Simulation summary

compound & symmetry & case & theory & remark & result & lab value \\
\hline
trigonal elemental selenium & - & -1.6% equibiaxial strain in (0001) & optB88-vdW & without LO-TO splitting & highest phonon wavenumber at q = 0 (without LO–TO splitting) 194 1/cm & unstrained Se (trigonal, P3121): highest zone-centre phonon = 237 cm⁻¹ (A1 Raman) \\
ZrSi5C3Ge3 & P3m1 & - & SevenNet-0 (machine-learned potential) & - & minimum optical phonon frequency ω_min at the Γ point (imaginary modes negative) 32.77 1/cm & - \\
ordered ZnS0.5Se0.5 & R3m & - & DFT-PBE & - & unit-cell parameter a 3.953 Å; cell parameter along the c axis 19.39 Å; calculated density 4.592 g cm⁻³; average nearest-neighbour interatomic distance 2.390 Å & - \\
LaMnNi4Sn & P63/mmc & - & DFT-PBE & - & volume per atom 16 Å3/atom & - \\
A-type Pr2O3 & P-3m1 & +2% biaxial strain in the (10-10) plane, other dimensions held & MACE-MPA-0 (machine-learned potential) & - & E_strain 9.874 meV atom⁻¹; average of the two in-plane principal stresses (tension taken as positive) 4.674 GPa & - \\
γ-indium(II) selenide & R3m & +1% biaxial strain parallel to (0001), zero out-of-plane strain & PET-MAD-S 1.6+D3(BJ) (machine-learned potential) & - & minimum optical phonon frequency ω_min at the Γ point (imaginary modes negative) 36.36 1/cm & - \\
Cd2Sb2O5 & P-3m1 & - & r²SCAN+rVV10 & - & calculated band gap 0.0 eV & - \\
In2PAs & P-4m2 & +0.8% biaxial strain in the (110) plane & DFT-PBEsol & - & unit-cell parameter a 4.224 Å; cell parameter along the c axis 6.010 Å; calculated density 5.196 g cm⁻³; average nearest-neighbour interatomic distance 2.578 Å; smallest first-neighbour distance of arsenic 2.621 Å; distance from As to its farthest first-shell neighbor 2.621 Å & - \\
SrCaTi2O6 & P4/mmm & - & SevenNet-0 (machine-learned potential) & - & volume per atom 12 Å3/atom & - \\
PbSi5C4Ge2 & Pmm2 & - & DFT-PBE & - & formation energy 0.4 eV atom⁻¹ & - \\
bismuth indate & C2/m & - & vdW-DF-cx & - & formation energy -1.4 eV atom⁻¹ & - \\
NaTiNBr & R3m & - & revPBE & - & formation energy -1.1 eV atom⁻¹ & - \\
Heusler Co2MnGa & Fm-3m & - & DFT-PBEsol & - & elastic modulus C12 191.0 GPa; elastic modulus C44 161.2 GPa; highest spin moment of any atom 2.575 μ_B; ν_VRH 0.310; longitudinal acoustic velocity (polycrystalline average) 6.207 km s⁻¹; S-wave velocity of the polycrystalline material 3.256 km s⁻¹ & ordered moment = 3 μB (L21, for Mn) \\
ReBC & P63mc & - & DFT-PBEsol & - & density of states N(E) averaged over approximately EF ± 0.2 eV 0.242 states/eV per atom & - \\
RuPtPdNi & Pmmm & - & optB86b-vdW & - & density of states N(E) averaged over approximately EF ± 0.2 eV 1.538 states/eV per atom; average band velocity magnitude at EF 2.820 10⁵ m/s & - \\
Sn2Ge3Si7 & Cm & +1.5% uniaxial strain along [001] & DFT (LDA) & - & density of states N(E) averaged over approximately EF ± 0.4 eV 0.175 states/eV per atom & - \\